Simulation summary

Compound, Symmetry, System, Method, Remark, Result
ordered AlP₀.₈As₀.₂, I4̄m2, -, PET-OMAD-S (machine-learned potential), -, formation energy -0.54 eV atom⁻¹
Sr₃GaO, Pm3̄m, -, OFR2, -, formation energy -1.28 eV atom⁻¹
RbSnH, Ama2, -, r2SCAN, -, formation energy -0.25 eV atom⁻¹
HfSnO₄, Cmmm, +1% (001) biaxial strain, LDA, -, theoretical E_g^dir 2.168 eV
InGa₂Te₂Se, Cm, "+3% (001) biaxial strain, out-of-plane dimension fixed", r2SCAN+D3(BJ), without LO-TO splitting, ω_max(Γ) 273 cm^-1
Rb₂PdF₂I₂, Pmm2, -, PBEsol+DMFT, -, theoretical electronic band gap 0.85 eV
Al₆N₅P, P31m, -2.4% (0001) biaxial strain, DD-PBE0, -, theoretical E_g^dir 4.698 eV
ordered Mg₀.₁₂₅Cd₀.₈₇₅O, P3m1, -, HSE06, -, theoretical E_g^dir 1.470 eV
ZrAuZn₄, P6/mmm, -, HSE12s+SOC, -, density of electronic states g(E) within roughly 0.2 eV on either side of the Fermi level 0.365 states/eV per atom
Rb₂ZnGeSe₄, I4̄2m, -, LDA, -, formation energy -0.81 eV atom⁻¹
CrNi₅, P4/mmm, -, MACE-MPA-0 (machine-learned potential), without LO-TO splitting, ω_max(Γ) 267 cm^-1
Mg₂Rh, P3̄m1, -, r2SCAN, -, volume 16.3 Å^3/atom
InAl₅Sb₆, P3m1, -, r2SCAN+SOC, -, formation energy -0.25 eV atom⁻¹
AgInSn, I4mm, -, BEEF-vdW, doubtful, density of electronic states g(E) within roughly 0.2 eV on either side of the Fermi level 0.496 states/eV per atom; average Fermi velocity 9.971 10⁵ m/s
AgHfVO₅, C2/c, -, HISS, -, theoretical electronic band gap 4.33 eV
BaPtBiO₆, P312, [112̄0] axis strained uniaxially by +1%, MACE-MPA-0 (machine-learned potential), without LO-TO splitting, ω_max(Γ) 564 cm^-1